First-principles data

With r2SCAN meta-GGA, we obtain for neutral Si_i in HfS4Si4Zr3 in I4mm, #107 (24-atom cell) a largest shift of a host atom of 0.237 Å.
Calculations on a (110)-oriented slab of AsGa (about 10 Å thick, with N for the outermost As) with DFT (PBE) yield a mean distance to the nearest neighbour of 2.212 Å, a height between the outermost atoms of 6.893 Å and a distance from a replaced site to the nearest atom of the rest of the film of 1.925 Å.
Calculations on BaNb2O6Sr in Fm-3m, #225 with DFT (PBE) yield a lattice constant a of 8.182 Å.
With SevenNet-l3i5 (machine-learned potential), we obtain for ordered In0.75Ga0.25N in P-43m, #215 a shear modulus (Hill average) of 56.30 GPa, a Young's modulus (Hill average) of 148.6 GPa, an energy of mixing from InN and GaN in the F-43m structure of 23.89 meV/atom, a Poisson's ratio (Hill average) of 0.320, a Vickers hardness (empirical estimate) of 8.502 GPa and a longitudinal speed of sound in a polycrystal of 5.704 km/s.